With DFT-r2SCAN, we obtain for NiPPd(100) surface (No. 129) (14.3 Å film) an E<sub>vac</sub> − E<sub>F</sub> of 5.1 eV. With r2SCAN+D3(BJ)-ATM, we obtain for Sr<sub>Ba</sub> in Au<sub>4</sub>BaBi (No. 216) (12.5% Sr) an electronic density of states near the Fermi level (within about 0.4 eV) of 0.284 states/eV per atom. Calculations on neutral W<sub>Ta</sub> (next to 9 Ta and 5 W) in Ta<sub>4</sub>W<sub>3</sub> (No. 139) (35-atom cell, W-rich) with DFT-r2SCAN yield an energy of formation of -0.3 eV. With DFT-PBEsol, we obtain for Al<sub>8</sub>Bi<sub>3</sub>P<sub>5</sub> (No. 6) a cell volume per atom of 24 A^3/atom. With DFT-r2SCAN, we obtain for F<sub>O</sub> (next to 2 Pt) in Ca<sub>2</sub>O<sub>4</sub>Pt (No. 55) (1 in 16) a total magnetization of the cell of 1 Bohr magnetons and a maximum local spin moment of 0.488 Bohr magnetons. Calculations on the (100) surface of AgCuIn2Te4 (I-42m) (15.8 Å film) with DFT-HSE06 yield a mean distance to the closest neighbouring atom of 2.661 Å, a distance between the top and bottom atomic planes of the slab of 16.53 Å and a shortest interatomic distance d<sub>min</sub> of 2.562 Å. With DFT-PBEsol, we obtain for FeSc<sub>4</sub>Zn<sub>3</sub> (No. 123) a lattice constant a of 3.204 Å, a unit cell dimension c of 13.31 Å, a ρ of 5.247 g/cm3, a mean distance to the closest neighbouring atom of 2.785 Å and a shortest interatomic distance d<sub>min</sub> of 2.688 Å. With DFT-HSE06, we obtain for Ag<sub>2</sub>Cu<sub>3</sub>Pt(11-20) surface (No. 160) (8.1 Å film) an E<sub>vac</sub> − E<sub>F</sub> of 4.3 eV. Calculations on Ga<sub>Te</sub> in α-O<sub>2</sub>Te (1 in 8) with DFT-HSE06 (remark: doubtful: a hybrid seldom loses a moment, so this one has probably kept a false state from its start) yield a theoretical largest E<sub>g</sub> near the Fermi energy of 3.698 eV, a theoretical HOMO-LUMO energy gap ΔE<sub>HL</sub> of 0.000 eV, a total magnetization of the cell of 0.000 Bohr magnetons and a maximum local spin moment of 0.000 Bohr magnetons. In experiments on undoped O2Te (P41212), the optical gap is 3.5 eV. With r2SCAN-L, we obtain for Ta3Nb3Ga2N2 (Cm) an electronic density of states near the Fermi level (within about 0.4 eV) of 0.440 states/eV per atom and an excess enthalpy over a mechanical mixture of Cmcm Ta<sub>3</sub>GaN and Cmcm Nb<sub>3</sub>GaN of -6.606 meV atom⁻¹. Calculations on IrY<sub>3</sub>(010) surface (No. 62) (9.2 Å film) with optPBE-vdW yield an electronic density of states near the Fermi level (within about 0.2 eV) of 1.365 states/eV per atom. With DFT-PBEsol, we obtain for Al<sub>3</sub>CuRu<sub>2</sub>(101) surface (No. 123) (11.4 Å film) an E<sub>vac</sub> − E<sub>F</sub> of 4.0 eV. With MS0, we obtain for Ge<sub>Bi</sub> (site 3 of 4) in Bi<sub>4</sub>S<sub>2</sub>Sb<sub>2</sub>Te<sub>7</sub> (No. 1) (1 in 8) (remark: doubtful: it includes the strain energy of another functional's geometry) an energy of substitution of 0.7 eV. Calculations on Ir substituting for Fe in L12 Fe3Pt (Pm-3m) (1 in 24) with DFT-PBEsol yield a lattice constant a of 3.683 Å, an avg. dopant–NN distance (12 neighbors) of 2.615 Å and a change in average atomic volume of 0.796 %. With PET-OMat-S (machine-learned potential), we obtain for EuIn<sub>2</sub>O<sub>4</sub> (No. 12) a cell volume per atom of 16 A^3/atom. Calculations on NZnZr<sub>2</sub>(100) surface (No. 63) (4.9 Å film) with r2SCAN+SOC yield an E<sub>vac</sub> − E<sub>F</sub> of 3.3 eV. With DFT-r2SCAN, we obtain for Pd substituting for Pt in Nb2Mn3Pt (R-3m) (1 in 4) an energy of substitution of 1.0 eV. With DFT-HSE06, we obtain for neutral V<sub>Hf</sub> in Al<sub>3</sub>Hf<sub>2</sub>Ru (No. 166) (24-atom cell) an electronic density of states near the Fermi level (within about 0.4 eV) of 0.492 states/eV per atom. With DFT-r2SCAN, we obtain for a film with its surfaces parallel to the (110) planes of I<sub>3</sub>InMn (about 8 Å thick (on the ordered crystal's own axes)) (remark: not the ground state) an electron affinity (EA) of 4.0 eV. With r2SCAN+rVV10, we obtain for InN<sub>4</sub>Sc<sub>2</sub>Y (No. 10) an electron effective mass of 0.33 m_e. With DFT-HSE06, we obtain for the (100) surface of Sc5CO5 (C2/m) (9.4 Å film) (remark: doubtful: it includes the strain energy of another functional's geometry) a surface energy σ of 2.5 J m-2. Calculations on Al substituting for B in HfV2B6 (P-31m) (1 in 18) with DFT-PBEsol yield an energy of substitution of 4.1 eV. With MACE-MPA-0 (machine-learned potential), we obtain for the (100) surface of BaCo2B2 (I4/mmm) (12.6 Å film) a surface energy σ of 1.3 J m-2. With DFT-HSE06, we obtain for AlO<sub>3</sub>Sn(10-11) surface (No. 162) (10.8 Å film) a surface energy σ of 1.5 J m-2. With DFT-r2SCAN, we obtain for CuMnSe<sub>3</sub>Sr(010) surface (No. 11) (5.9 Å film) a magnetic moment per atom of 0.7 μB per atom. Calculations on Ti3Bi (C2/c) with optB88-vdW yield an electronic density of states near the Fermi level (within about 0.4 eV) of 1.107 states/eV per atom. Calculations on BaCa<sub>2</sub>Sn (No. 63) with DFT-PBEsol yield an electronic density of states near the Fermi level (within about 0.2 eV) of 0.597 states/eV per atom, a polycrystalline shear modulus in the Voigt-Reuss-Hill approximation of 12.68 GPa, a Hill-averaged Young's modulus of 32.19 GPa, a Voigt-Reuss-Hill Poisson ratio ν<sub>VRH</sub> of 0.269, a polycrystalline longitudinal sound velocity of 3.315 km s⁻¹ and an isotropic aggregate V<sub>S</sub> of 1.862 km s⁻¹. Calculations on Au<sub>2</sub>Ba<sub>8</sub>P(010) surface (No. 12) (9.9 Å film) with DFT-PBEsol yield a surface energy σ of 0.3 J m-2. Calculations on Co<sub>3</sub>Zn(11-20) surface (No. 166) (6.3 Å film) with HISS yield a theoretical energy band gap of 0.0 eV. With DFT-r2SCAN, we obtain for AgCo<sub>2</sub>Cu<sub>6</sub>Ni<sub>6</sub> (No. 42) a magnetic moment per atom of 0.5 μB per atom. Calculations on InIrY<sub>2</sub> (No. 123) with DFT-PBEsol (remark: without LO-TO splitting) yield a highest Γ-point phonon frequency of 187 cm^-1. With HSE03, we obtain for Cd<sub>Au</sub> (site 1 of 2) in AgAu<sub>3</sub>La<sub>2</sub> (No. 69) (1 in 18) an electronic density of states near the Fermi level (within about 0.4 eV) of 0.650 states/eV per atom.